{"compound": "hafnium oxide (HfO2)", "space_group": "Pca2_1, #29", "system": "(100) slab, polar orthorhombic structure, axes b < c < a, 15.7 Å slab, relaxed in the 1×1 cell, cut between atomic planes 0.17 Å apart, with O outermost on both sides", "method": "r2SCAN", "remark": "may depend on the slab's thickness; not fully relaxed; may be a surface state", "energy to raise an electron from the highest filled state to the vacuum level [eV]": 7.62}
{"compound": "NiSi", "space_group": "Pnma", "system": "added Ag atom, having taken the site of one Ni, which it pushed off", "method": "r2SCAN", "Bader charge on Ag [e]": -0.27, "magnetic moment on the Ag atom [μ_B]": 0, "trace of the relaxation volume tensor [Å3]": 21.8, "shortest silver-silicon distance [Å]": 2.42, "shortest silver-nickel distance [Å]": 2.53}
{"compound": "a-In–Ga–Zn–O with cation ratio In:Ga:Zn = 2:1:2", "system": "O atom (bonded to 3 In; 3.01 Å from the defect) at interstitial H (charge -1; as H on metal; nearest metals Zn at 1.6 Å, Ga at 1.8 Å, In at 2.8 Å, In at 3.1 Å and In at 3.3 Å)", "method": "LAK on r²SCAN geometries", "remark": "such values missed their lab check; a learned potential made the glass; usually not the lowest form at this charge", "C_Q(¹⁷O) [MHz]": 3.67}
{"compound": "monoclinic ZrO2", "space_group": "P21/c", "system": "Ir on Zr's site, charge +1, spin 1, about C1 symmetry, nucleus: O with 1 Ir at 1.98 Å and 2 Zr at 2.20 to 2.22 Å, 1.98 Å from the atom with the most spin", "method": "PBEsol on HSE06 geometries", "remark": "the ground state is unsure", "isotropic hyperfine parameter a for ¹⁷O [MHz]": -2.83, "electron–nuclear dipolar coupling constant T for ¹⁷O (A∥ = A_iso + 2T) [MHz]": -9.73, "nuclear quadrupole coupling constant of ¹⁷O [MHz]": -5.95, "atomic spin population (Voronoi partitioning) [electrons]": 0.127}